DFT results

Formula  Space group  Case  Theory  Remark  EA [eV]
La₅Gd₃O₁₂  P1, no. 1  (010) face, GdO₂-terminated, with La₂O beneath, from the bulk band edges  DFT (r2SCAN)  -  0.40
Ba₂IrO₅  Pnma, no. 62  (100) face, terminated by Ba (out of BaIr), with 2 O, O, Ir (out of BaIr) and BaO beneath, from the bulk band edges  hybrid DFT (HSE06)  -  3.60
C₈H₆Br₂CdN₄  Cmcm, no. 63  (001) face, Br-terminated, with CdC₈N₄H₆ beneath, from the bulk band edges  hybrid DFT (HSE06)  -  5.02
AgHg₂GaS₄  I-42m, no. 121  (110) face, S-terminated, with 2 Hg beneath, from the bulk band edges  hybrid DFT (HSE06)  -  5.24
Zn₃BeSe₄  P-43m, no. 215  (110) face, ZnBeSe₂-terminated, with Se beneath, from the bulk band edges  DFT (r2SCAN)  -  3.59
Ba3Hf2TiO9  P-3m1  (10-12) surface, ending in half a plane of O over Ba3Hf2TiO3, from the bulk band edges  hybrid DFT (HSE06)  -  1.56
SrHfVO5  C2/c  (100) surface, ending in O over O and SrHfVO, from the bulk band edges  hybrid DFT (HSE06)  -  2.94
K₂AgBi  Cmcm, no. 63  (110) face, K-terminated, with Bi beneath, from the bulk band edges  r²SCAN+rVV10  -  1.61
Pr₂TiO₅  Pnma, no. 62  (110) face, terminated by 2 O (out of 3 O), with O (out of 3 O) and Ti beneath, from the bulk band edges  DFT (r2SCAN)  4f levels left out  1.89
BaBi₂F₈  C2/m, no. 12  (110) face, F-terminated, with BiF beneath, from the bulk band edges  DFT (r2SCAN)  -  2.16
Ag₃Hg₂In₃Te₈  P-4, no. 81  (110) face, AgHg₂InTe₄-terminated, with Ag₂In₂Te₄ beneath, from the bulk band edges  hybrid DFT (HSE06)  -  4.73
AgCuInF₆  C2/c, no. 15  (110) face, terminated by CuF₂ (out of CuInF₃), with F, InF (out of CuInF₃) and Ag₂F₄ beneath, from the bulk band edges  DFT (r2SCAN)  -  5.06
Sr6Sc2Al4O15  C2  (100) surface, ending in O over O and SrScO, from the bulk band edges  hybrid DFT (HSE06)  -  1.25
Sr(XeF₂)₃(PF₆)₂  C2/m, no. 12  (100) face, terminated by 2 F (out of 3 F), with 2 Xe and F beneath, from the bulk band edges  r²SCAN+rVV10  -  5.33
Cu3GaAl2Se6  C2  (111) surface, ending in 3 Cu over 3 Se, 3 Cu, 3 Se and Ga2Al, from the bulk band edges  hybrid DFT (HSE06)  -  3.77
Sr2PtHfO6  P21/c  (001) surface, ending in 2 O over PtHf, from the bulk band edges  hybrid DFT (HSE06)  -  2.50
SrFe3O(PO4)3  P21/m  (10-1) surface, ending in SrO over P, from the bulk band edges  hybrid DFT (HSE06)  -  3.68
SrAl₄O₇  Pmn2₁, no. 31  (100) face, SrO-terminated, with Al beneath, from the bulk band edges  hybrid DFT (HSE06)  -  1.60
La₄Bi₂S₉  Pnma, no. 62  (001) face, S-terminated, with Bi beneath, from the bulk band edges  r²SCAN+rVV10  -  3.77
Ho₃GaS₆  Cmc2₁, no. 36  (010) face, terminated by 2 S, with S beneath, from the bulk band edges  DFT (r2SCAN)  4f levels left out  4.70
AgAlTeSe  Cc, no. 9  (110) face, Ag-terminated, with Te and Ag beneath, from the bulk band edges  r²SCAN+rVV10  -  3.73
triclinic BiNbO₄  -  (001) face, O-terminated, with Bi beneath, from the bulk band edges  DFT (r2SCAN)  -  3.95
Cu₂MgSiSeS₃  Cm, no. 8  (001) face, terminated by a half layer of Cu, with 2 S beneath, from the bulk band edges  DFT (r2SCAN)  -  3.03
Ca₅GeSe₆  C2/m, no. 12  (111) face, Ca₂Se₂-terminated, with CaGeSe₂ beneath, from the bulk band edges  hybrid DFT (HSE06)  -  2.08